W (Im-3m), random distribution of P on the W sublattice, concentration of 12.0 per 100 host sites
functional: GGA-PBEsol
root-mean-square displacement of the atoms from their lattice sites: 0.13 Å
largest principal strain against the perfect crystal at equal volume (in any cell, uncertain by up to 2 points): 0.8 %

AlCo (Pm-3m), random vacancies on the Co sublattice, concentration 12% on the cobalt sublattice, 6.1 per 100 sites overall
functional: GGA-PBEsol
root-mean-square displacement of the atoms from their lattice sites: 0.05 Å
largest principal strain against the perfect crystal at equal volume (in any cell, uncertain by up to 2 points): 0.4 %

Mo (Im-3m), random distribution of P on the Mo sublattice, concentration of 12.0 per 100 host sites
functional: GGA-PBEsol
root-mean-square displacement of the atoms from their lattice sites: 0.12 Å
largest principal strain against the perfect crystal at equal volume (in any cell, uncertain by up to 2 points): 0.7 %

Cu (Fm-3m), H atoms randomly occupying interstitial sites, concentration of 12.0 per 100 host sites
functional: GGA-PBEsol
root-mean-square displacement of the atoms from their lattice sites: 0.04 Å
largest principal strain against the perfect crystal at equal volume (in any cell, uncertain by up to 2 points): 0.5 %
mean number of Cu neighbors of an interstitial: 6

TaN (P-6m2), random distribution of O on the N sublattice, concentration 6% on the nitrogen sublattice, 2.9 per 100 sites overall
functional: GGA-PBEsol
root-mean-square displacement of the atoms from their lattice sites: 0.01 Å
largest principal strain against the perfect crystal at equal volume (in any cell, uncertain by up to 2 points): 0.1 %

Ta (Im-3m), random distribution of Si on the Ta sublattice, concentration of 12.0 per 100 host sites
functional: GGA-PBEsol
root-mean-square displacement of the atoms from their lattice sites: 0.15 Å
largest principal strain against the perfect crystal at equal volume (in any cell, uncertain by up to 2 points): 0.8 %

Ru (P6$_3$/mmc), B atoms randomly occupying interstitial sites, concentration of 12.0 per 100 host sites
functional: GGA-PBEsol
root-mean-square displacement of the atoms from their lattice sites: 0.15 Å
largest principal strain against the perfect crystal at equal volume (in any cell, uncertain by up to 2 points): 1.2 %
mean number of Ru neighbors of an interstitial: 6

LiAl$_3$ (Pm-3m), random distribution of Al on the Li sublattice, concentration 23% on the lithium sublattice, 5.8 per 100 sites overall
functional: GGA-PBEsol
root-mean-square displacement of the atoms from their lattice sites: 0.01 Å
largest principal strain against the perfect crystal at equal volume (in any cell, uncertain by up to 2 points): 0.4 %

ZrSi (Cmcm), random distribution of Zr on the Si sublattice, concentration 12% on the silicon sublattice, 6.2 per 100 sites overall
functional: GGA-PBEsol
root-mean-square displacement of the atoms from their lattice sites: 0.19 Å
largest principal strain against the perfect crystal at equal volume (in any cell, uncertain by up to 2 points): 2.5 %

ZrSi$_2$ (Cmcm), O atoms randomly occupying interstitial sites, concentration of 11.8 per 100 host sites
functional: GGA-PBEsol
root-mean-square displacement of the atoms from their lattice sites: 0.22 Å
largest principal strain against the perfect crystal at equal volume (in any cell, uncertain by up to 2 points): 2.3 %
mean number of Si neighbors of an interstitial: 1.9
mean number of Zr neighbors of an interstitial: 1.9

Al$_2$Cu (I4/mcm), C atoms randomly occupying interstitial sites, concentration of 2.9 per 100 host sites
functional: GGA-PBEsol
root-mean-square displacement of the atoms from their lattice sites: 0.08 Å
largest principal strain against the perfect crystal at equal volume (in any cell, uncertain by up to 2 points): 0.5 %
mean number of Al neighbors of an interstitial: 4.1

NiSi (Pnma), O atoms randomly occupying interstitial sites, concentration of 6.2 per 100 host sites
functional: GGA-PBEsol
remark: a cell changed shape, which a film might not allow; not fully relaxed
root-mean-square displacement of the atoms from their lattice sites: 0.21 Å
largest principal strain against the perfect crystal at equal volume (in any cell, uncertain by up to 2 points): 5.3 %
mean number of Si neighbors of an interstitial: 1.8
mean number of Ni neighbors of an interstitial: 2.9

W2N (I41/amd), randomly placed Cl atoms on N sites, 3.1 per 100 lattice sites, or 9% of the N sites
functional: GGA-PBEsol
remark: a cell changed shape, which a film might not allow
root-mean-square displacement of the atoms from their lattice sites: 0.19 Å
largest principal strain against the perfect crystal at equal volume (in any cell, uncertain by up to 2 points): 3.5 %

TiAl$_3$ (I4/mmm), random distribution of Al on the Ti sublattice, D0₂₂ structure, 12.0 defects per 100 lattice sites, i.e. 48% of the Ti sublattice
functional: GGA-PBEsol
remark: a cell changed shape, which a film might not allow
root-mean-square displacement of the atoms from their lattice sites: 0.07 Å
largest principal strain against the perfect crystal at equal volume (in any cell, uncertain by up to 2 points): 4.9 %

VSi$_2$ (P6$_2$22), silicon atoms randomly occupying vanadium lattice sites, concentration 17% on the vanadium sublattice, 5.8 per 100 sites overall
functional: GGA-PBEsol
root-mean-square displacement of the atoms from their lattice sites: 0.15 Å
largest principal strain against the perfect crystal at equal volume (in any cell, uncertain by up to 2 points): 0.8 %

TaC (Fm-3m), random distribution of Si on the Ta sublattice, concentration 12% on the tantalum sublattice, 5.8 per 100 sites overall
functional: GGA-PBEsol
root-mean-square displacement of the atoms from their lattice sites: 0.07 Å
largest principal strain against the perfect crystal at equal volume (in any cell, uncertain by up to 2 points): 0.2 %

NbAl$_3$ (I4/mmm), atomic site-swapping disorder, D0₂₂ structure, long-range order parameter S = 0.00, with 1 for perfect order and 0 for a random alloy
functional: GGA-PBEsol
remark: a cell changed shape, which a film might not allow
root-mean-square displacement of the atoms from their lattice sites: 0.12 Å
largest principal strain against the perfect crystal at equal volume (in any cell, uncertain by up to 2 points): 8.2 %

Ta$_2$N (P-3m1), random distribution of S on the N sublattice, concentration 9% on the nitrogen sublattice, 3.0 per 100 sites overall
functional: GGA-PBEsol
root-mean-square displacement of the atoms from their lattice sites: 0.09 Å
largest principal strain against the perfect crystal at equal volume (in any cell, uncertain by up to 2 points): 0.6 %

CoSi$_2$ (Fm-3m), random distribution of C on the Si sublattice, concentration 9% on the silicon sublattice, 5.8 per 100 sites overall
functional: GGA-PBEsol
remark: many defects may have changed form on relaxing; not fully relaxed
root-mean-square displacement of the atoms from their lattice sites: 0.31 Å
largest principal strain against the perfect crystal at equal volume (in any cell, uncertain by up to 2 points): 1.7 %

ZrN (Fm-3m), random distribution of Cl on the N sublattice, concentration 6% on the nitrogen sublattice, 2.9 per 100 sites overall
functional: GGA-PBEsol
root-mean-square displacement of the atoms from their lattice sites: 0.10 Å
largest principal strain against the perfect crystal at equal volume (in any cell, uncertain by up to 2 points): 0.3 %

V$_3$Si (Pm-3n), random vacancies on the Si sublattice, concentration 25% on the silicon sublattice, 6.2 per 100 sites overall
functional: GGA-PBEsol
remark: many defects may have changed form on relaxing
root-mean-square displacement of the atoms from their lattice sites: 0.50 Å
largest principal strain against the perfect crystal at equal volume (in any cell, uncertain by up to 2 points): 1.6 %

TiSi2 (Cmcm), antisite disorder, long-range order parameter 0.91, where 1 is ordered and 0 random
functional: GGA-PBEsol
root-mean-square displacement of the atoms from their lattice sites: 0.15 Å
largest principal strain against the perfect crystal at equal volume (in any cell, uncertain by up to 2 points): 1.1 %

TiN (Fm-3m), random distribution of H on the N sublattice, concentration 12% on the nitrogen sublattice, 5.8 per 100 sites overall
functional: GGA-PBEsol
root-mean-square displacement of the atoms from their lattice sites: 0.04 Å
largest principal strain against the perfect crystal at equal volume (in any cell, uncertain by up to 2 points): 0.1 %

NiSi$_2$ (Fm-3m), random distribution of Si on the Ni sublattice, concentration 17% on the nickel sublattice, 5.8 per 100 sites overall
functional: GGA-PBEsol
remark: a cell changed shape, which a film might not allow
root-mean-square displacement of the atoms from their lattice sites: 0.15 Å
largest principal strain against the perfect crystal at equal volume (in any cell, uncertain by up to 2 points): 4.1 %